{"compound": "rhombohedral barium tungsten oxide Ba3W2O9", "space_group": "R-3m", "system": "Rb-for-Ba substitution (site 2 of 2), on 1 of 6 sublattice sites", "method": "r2SCAN", "M_tot per cell [Bohr magnetons]": 1, "max. atomic spin moment ms [Bohr magnetons]": 0.174}
{"compound": "orthorhombic barium molybdenum fluoride BaMo2F8", "space_group": "Immm", "method": "WC", "remark": "not the ground state; doubtful: it includes the strain energy of another functional's geometry", "E_f [eV atom⁻¹]": -2.69}